isolated Na⁰–Au⁰ atom pair, most stable electronic state found, E = 0 for the dissociated atoms by scalar-relativistic r²SCAN (remark: not checked against measurements) => interatomic potential at 2 Å -0.997 eV, interatomic potential at 2.2 Å -2.080 eV
isolated I⁰–W⁰ atom pair, most stable electronic state found, E = 0 for the dissociated atoms by scalar-relativistic ωB97M-V (remark: not checked against measurements; lacks spin-orbit coupling, which matters here) => interatomic potential at 1.2 Å 134.5 eV, interatomic potential at 1.3 Å 90.44 eV, interatomic potential at 1.4 Å 60.88 eV, interatomic potential at 1.5 Å 39.99 eV, interatomic potential at 1.6 Å 25.74 eV, interatomic potential at 1.8 Å 9.462 eV